| crystal | system | method | remark | C-H bond length (charge state 0) [Å] | harmonic C-H stretch wavenumber (charge state 0) [cm-1] | anharmonic C-H stretch wavenumber (charge state 0) [cm-1] | harmonic C-D stretch wavenumber (charge state 0) [cm-1] | anharmonic C-D stretch wavenumber (charge state 0) [cm-1] |
|---|---|---|---|---|---|---|---|---|
| C dangling bond (backed by three Si) with added H near the interface of nitrided SiO2 on 4H-SiC(11-20) | d = 0.8 Å into 4H-SiC from interface 1 | DFT-r2SCAN | one site in one model; this method missed its lab check | 1.099 | 3021 | 2904 | 2218 | 2155 |
| C on Si's site with added H near the interface of Si4O5N2 on Si(001) | 3.5 Å into the Si from interface 1 | DFT-r2SCAN | one site in one model; this method missed its lab check | 1.119 | 2584 | 2216 | 1898 | 1711 |